First-principles data

compound  space group  functional  remark  ΔHf [eV per atom]
Ta3Sb  Pm-3n  WC  doubtful: it includes the strain energy of another functional's geometry  -0.13